{"compound": "bare Cu(111)", "system": "ordered monolayer of the amine C8H19N (R-NH2 → RNH2*, R = octyl), 3.64 molecules per nm², 1 per cell", "method": "rev-vdW-DF2", "remark": "not checked against measurements", "per-molecule reaction energy ΔE_r (from the uncoated surface and gaseous reactant, ΔE_r < 0 favorable) [eV]": -1.22, "grafting energy per unit area from the vapour onto the ungrafted surface (negative = favourable) [eV/nm²]": -4.4, "work function Φ of the uncoated substrate [eV]": 5.07}